formula  case  functional  remark  result
oxygen vacancy in amorphous gallium–zinc oxide (Ga:Zn atomic ratio 5:1)  174-atom sample no. 6  HSE06 + transition-state theory with r2SCAN prefactors  a learned potential made the glass; not checked against measurements  lg(D / cm² s⁻¹) at 100 °C for q = +2 -26.2; lg(D / cm² s⁻¹) at 200 °C for q = +2 -20.6; lg(D / cm² s⁻¹) at 300 °C for q = +2 -17.0; lg(D / cm² s⁻¹) at 400 °C for q = +2 -14.5
H_i in low-density a-InGaZnO4 (ρ = 5.53 g/cm³)  168-atom sample no. 4  HSE06 (relaxed in HSE06) + transition-state theory with r2SCAN prefactors  a learned potential made the glass; the activation energy is too high, to judge by measurements; corrected for the glass's own relaxation  lg(D / cm² s⁻¹) at 100 °C for q = +1 -18.6; lg(D / cm² s⁻¹) at 200 °C for q = +1 -15.1; lg(D / cm² s⁻¹) at 300 °C for q = +1 -12.8; lg(D / cm² s⁻¹) at 400 °C for q = +1 -11.2
an O vacancy in amorphous In-Ga-Zn oxide (In:Ga:Zn = 2:1:3)  162-atom sample no. 6  DD-PBE0 + transition-state theory with r2SCAN prefactors  a learned potential made the glass; not checked against measurements  log D (base 10, D in cm²/s) at 200 °C with EF pinned at the CBM and trapping in the 0 charge state -15.4
H at an interstitial site in amorphous In-Ga oxide (In:Ga = 3:1 at. ratio)  180-atom sample no. 7  r2SCAN + transition-state theory  a learned potential made the glass; the activation energy is too high, to judge by measurements  lg(D / cm² s⁻¹) at 100 °C for q = +1 -16.3; lg(D / cm² s⁻¹) at 200 °C for q = +1 -13.2; lg(D / cm² s⁻¹) at 300 °C for q = +1 -11.1; lg(D / cm² s⁻¹) at 400 °C for q = +1 -9.6
oxygen vacancy in amorphous gallium–zinc oxide (Ga:Zn atomic ratio 1:2)  156-atom sample no. 3  DD-PBE0 + transition-state theory with r2SCAN prefactors  a learned potential made the glass; not checked against measurements; corrected for the glass's own relaxation  log D (base 10, D in cm²/s) at 100 °C with EF pinned at the CBM and trapping in the 0 charge state -38.8; log D (base 10, D in cm²/s) at 200 °C with EF pinned at the CBM and trapping in the 0 charge state -30.6; log D (base 10, D in cm²/s) at 300 °C with EF pinned at the CBM and trapping in the 0 charge state -25.3; log D (base 10, D in cm²/s) at 400 °C with EF pinned at the CBM and trapping in the 0 charge state -21.5
amorphous indium gallium zinc oxide (In:Ga:Zn = 1:1:2 in atomic ratio) with interstitial hydrogen  mean over samples  DD-PBE0 + transition-state theory with r2SCAN prefactors  a learned potential made the glass; the activation energy is too high, to judge by measurements  log D (base 10, D in cm²/s) at 100 °C with EF pinned at the CBM and trapping in the -1 charge state -19.0; log D (base 10, D in cm²/s) at 200 °C with EF pinned at the CBM and trapping in the -1 charge state -15.2; log D (base 10, D in cm²/s) at 300 °C with EF pinned at the CBM and trapping in the -1 charge state -12.8; log D (base 10, D in cm²/s) at 400 °C with EF pinned at the CBM and trapping in the -1 charge state -11.1
oxygen vacancy in amorphous Ga2O3  180-atom sample no. 6  HSE06 + transition-state theory with r2SCAN prefactors  a learned potential made the glass; not checked against measurements; corrected for the glass's own relaxation  lg(D / cm² s⁻¹) at 100 °C for q = +2 -24.3; lg(D / cm² s⁻¹) at 200 °C for q = +2 -19.5; lg(D / cm² s⁻¹) at 300 °C for q = +2 -16.4; lg(D / cm² s⁻¹) at 400 °C for q = +2 -14.2
amorphous indium gallium zinc oxide (In:Ga:Zn = 5:1:6 in atomic ratio) with interstitial hydrogen  mean over samples  r2SCAN + transition-state theory  a learned potential made the glass; the activation energy is too high, to judge by measurements  lg(D / cm² s⁻¹) at 100 °C for q = +1 -15.9; lg(D / cm² s⁻¹) at 200 °C for q = +1 -12.8; lg(D / cm² s⁻¹) at 300 °C for q = +1 -10.8; lg(D / cm² s⁻¹) at 400 °C for q = +1 -9.5
interstitial H in amorphous Ga-Zn oxide (Ga:Zn = 2:1)  168-atom sample no. 7  HSE06 + transition-state theory with r2SCAN prefactors  a learned potential made the glass; the activation energy is too high, to judge by measurements  lg(D / cm² s⁻¹) at 100 °C for q = +1 -17.1; lg(D / cm² s⁻¹) at 200 °C for q = +1 -13.9; lg(D / cm² s⁻¹) at 300 °C for q = +1 -11.8; lg(D / cm² s⁻¹) at 400 °C for q = +1 -10.3
amorphous indium gallium zinc oxide (In:Ga:Zn = 1:4:1 in atomic ratio) with interstitial hydrogen  174-atom sample no. 7  r2SCAN + transition-state theory  a learned potential made the glass; the activation energy is too high, to judge by measurements  log D (base 10, D in cm²/s) at 100 °C with EF pinned at the CBM and trapping in the -1 charge state -18.3; log D (base 10, D in cm²/s) at 200 °C with EF pinned at the CBM and trapping in the -1 charge state -14.8; log D (base 10, D in cm²/s) at 300 °C with EF pinned at the CBM and trapping in the -1 charge state -12.6; log D (base 10, D in cm²/s) at 400 °C with EF pinned at the CBM and trapping in the -1 charge state -11.0
oxygen vacancy in amorphous gallium–zinc oxide (Ga:Zn atomic ratio 1:5)  150-atom sample no. 6  HISS + transition-state theory with r2SCAN prefactors  a learned potential made the glass; not checked against measurements; corrected for the glass's own relaxation  log D (base 10, D in cm²/s) at 100 °C with EF pinned at the CBM and trapping in the 0 charge state -25.1; log D (base 10, D in cm²/s) at 200 °C with EF pinned at the CBM and trapping in the 0 charge state -19.8; log D (base 10, D in cm²/s) at 300 °C with EF pinned at the CBM and trapping in the 0 charge state -16.3; log D (base 10, D in cm²/s) at 400 °C with EF pinned at the CBM and trapping in the 0 charge state -13.8
an O vacancy in amorphous In-Ga-Zn oxide (In:Ga:Zn = 1:3:2)  168-atom sample no. 5  HISS + transition-state theory with r2SCAN prefactors  a learned potential made the glass; not checked against measurements  log D (base 10, D in cm²/s) at 100 °C with EF pinned at the CBM and trapping in the 0 charge state -32.2; log D (base 10, D in cm²/s) at 200 °C with EF pinned at the CBM and trapping in the 0 charge state -25.6; log D (base 10, D in cm²/s) at 300 °C with EF pinned at the CBM and trapping in the 0 charge state -21.3; log D (base 10, D in cm²/s) at 400 °C with EF pinned at the CBM and trapping in the 0 charge state -18.2
an O vacancy in amorphous In-Ga-Zn oxide (In:Ga:Zn = 2:3:1)  mean over samples  HSE06 + transition-state theory with r2SCAN prefactors  a learned potential made the glass; not checked against measurements  log D (base 10, D in cm²/s) at 100 °C with EF pinned at the CBM and trapping in the 0 charge state -22.0; log D (base 10, D in cm²/s) at 200 °C with EF pinned at the CBM and trapping in the 0 charge state -17.6; log D (base 10, D in cm²/s) at 300 °C with EF pinned at the CBM and trapping in the 0 charge state -14.8; log D (base 10, D in cm²/s) at 400 °C with EF pinned at the CBM and trapping in the 0 charge state -12.8
oxygen vacancy in amorphous indium–gallium oxide (In:Ga atomic ratio 1:1)  180-atom sample no. 2  HSE06 (relaxed in HSE06) + transition-state theory with r2SCAN prefactors  a learned potential made the glass; not checked against measurements; corrected for the glass's own relaxation  lg(D / cm² s⁻¹) at 100 °C for q = +2 -17.1; lg(D / cm² s⁻¹) at 200 °C for q = +2 -13.8; lg(D / cm² s⁻¹) at 300 °C for q = +2 -11.7; lg(D / cm² s⁻¹) at 400 °C for q = +2 -10.3
vacant O site in amorphous In–Ga–Zn oxide (In:Ga:Zn = 5:1:3)  168-atom sample no. 4  HSE06 (relaxed in HSE06) + transition-state theory with r2SCAN prefactors  a learned potential made the glass; not checked against measurements; corrected for the glass's own relaxation  lg(D / cm² s⁻¹) at 100 °C for q = +2 -24.7; lg(D / cm² s⁻¹) at 200 °C for q = +2 -19.7; lg(D / cm² s⁻¹) at 300 °C for q = +2 -16.5; lg(D / cm² s⁻¹) at 400 °C for q = +2 -14.2
interstitial H in amorphous In-Ga-Zn oxide (In:Ga:Zn = 4:2:3)  mean over samples  DD-PBE0 + transition-state theory with r2SCAN prefactors  a learned potential made the glass; the activation energy is too high, to judge by measurements  lg(D / cm² s⁻¹) at 100 °C for q = +1 -20.2; lg(D / cm² s⁻¹) at 200 °C for q = +1 -16.1; lg(D / cm² s⁻¹) at 300 °C for q = +1 -13.4; lg(D / cm² s⁻¹) at 400 °C for q = +1 -11.5